SiH adsorbed on Rh(211)
functional: RPBE//rev-vdW-DF2
remark: the same calculation in rev-vdW-DF2 missed its lab check
E_f (vs. SiH4(g), H2(g)): -2.18 eV

all-amorphous HfO2-on-InGaZnO4 stack, In atom (bonded to 5 O at 2.06 to 2.24 Å; 2.6 Å from the defect's centre; 4.1 Å into the amorphous InGaZnO4 from the interface) at an O vacancy (charge +2; 6.5 Å into the amorphous InGaZnO4 from the interface) in a stack
functional: HSE06 ΔSCF
remark: atoms' shifts narrowly missed their lab check; one small model of the interface
E_B − ⟨E_B⟩ for In 3d (average taken inside the amorphous InGaZnO4 without the defect): 0.67 eV

monoclinic HfO2(001), hydroxylated, with 7.6 bridging OH groups per square nanometre, etch step *Hf + *OH + HBr(g) → *Hf-Br + H2O(g) (HBr turning OH into H2O), 1.06 nm² cell
functional: RPBE//r²SCAN+rVV10
remark: not checked against measurements
energy of adsorption before the reaction step (negative if bound): 0.05 eV
ΔE (separated reactants → separated products): 0.20 eV

gaseous IBr⁺, doublet, cation of: iodine monobromide
functional: ωB97X-D3(BJ)
Hirshfeld charge on I: 0.67 e
Hirshfeld charge on Br: 0.33 e
Hirshfeld ρ_s(I): 0.67
Hirshfeld ρ_s(Br): 0.33

α-AlF3(01-12) at the hexacoordinated surface site, ligand transfer F* + CCl4 → Cl* + CFCl3, which hands Cl to a top Al atom (originally bonded to 6 F), 1.92 nm² cell
functional: rev-vdW-DF2//r²SCAN+rVV10
remark: not checked against measurements
energy of adsorption before the reaction step (negative if bound): -0.51 eV
ΔE (separated reactants → separated products): 0.18 eV
energy of reaction from the isolated reactants to the adsorbed products, without desorption: -0.40 eV
desorption energy (E_des) of the gas-phase product: 0.58 eV

hydroxylated (101) face of α-cristobalite (SiO2) bearing 4.9 Q³ silanols per nm², etch step (*O)3SiH + HF(g) + H2O(g) → (*O)2SiHF + *OH + H2O(g) (HF breaking the Si-O back bond, with H2O as the proton's relay), 1.63 nm² cell
functional: transition-state theory on rev-vdW-DF2//r²SCAN+rVV10
remark: r2SCAN+rVV10 missed its lab check on barriers; the products lie above the transition state
log10 k (k in s⁻¹, reaction from the adsorbed state, 25 °C): -6.6
log10 k (k in s⁻¹, reaction from the adsorbed state, 250 °C): 1.1
log10 k (k in s⁻¹, reaction from the adsorbed state, 600 °C): 5.2

neutral Si–N bond hydrolysis in Si(CH3)(OH)2–NHSiH3 (SiCN cluster model) in water, 3 further explicit waters, in pure water, associative path
functional: PBE0-D3(BJ)/SMD//B3LYP-D4
remark: this method missed its lab check; in ωB97M-V/SMD it lies below a neighboring minimum, so is no barrier from that side
G(TS1) − G(separated reactants) for Si–O bond formation with H transfer at 25 °C: 93.2 kJ mol⁻¹
ΔG‡ of TS2 (Si–N scission with 2 H transfers, 25 °C) measured from the separated reactants: 89.2 kJ mol⁻¹

SiF3I* -> SiF3* + I* on δ-Ni2Si(100) with Ni termination, in the b < a < c setting
functional: rev-vdW-DF2
remark: not checked against measurements
reaction energy for separately adsorbed reactants and products: -1.54 eV

gaseous ZrF4(AsH3)
functional: PBE0-D3(BJ)
shortest Zr-F bond length (center to ligand): 1.895 Å
largest Zr-F separation between central Zr and a ligand F: 1.905 Å
Zr-As bond length (central atom to ligand): 3.117 Å
IAO partial charge of the central Zr atom: 1.89 e
QTAIM atomic charge q(Zr) at the central atom: 2.76 e

gas-phase reaction TiF2(OH)2 → TiF2(OH) + OH
functional: a collision-limit estimate on PBE0-D3(BJ)
remark: not checked against measurements
common logarithm of an upper bound on the high-pressure-limit rate constant in s⁻¹ at 200 °C: -29.8
common logarithm of an upper bound on the high-pressure-limit rate constant in s⁻¹ at 300 °C: -21.6
common logarithm of an upper bound on the high-pressure-limit rate constant in s⁻¹ at 400 °C: -15.9

InGaZnO4 in the amorphous phase, Ga atom (bonded to 4 O; 3.12 Å from the defect) at an O vacancy holding two H (charge 0; as two H on metals; the missing O was bonded to 3 In and 1 Zn; nearest metals Zn at 1.9 Å, In at 2.2 Å, In at 2.2 Å, In at 2.3 Å and Zn at 3.0 Å)
functional: r2SCAN
remark: such values missed their lab check; a learned potential made the glass
⁷¹Ga C_Q: 9.2 MHz
asymmetry η_Q of the quadrupole coupling tensor: 0.41

W/Cu(100), single adatom at a close-packed step
functional: transition-state theory on PBEsol with r²SCAN+rVV10's prefactor
remark: the same calculation in r2SCAN+rVV10 missed its lab check on barriers; the adatom is metastable, as it's lower once it enters or rearranges the surface; functionals disagree on its spin; the prefactor is assumed, and may be tenfold off
per-path rate constant for adatom hopping on the terrace at 25 °C: 190000 s⁻¹
per-path rate constant for adatom hopping on the terrace at 100 °C: 5e+06 s⁻¹
per-path rate constant for adatom hopping on the terrace at 250 °C: 2.1e+08 s⁻¹
per-path rate constant for adatom hopping on the terrace at 400 °C: 1.7e+09 s⁻¹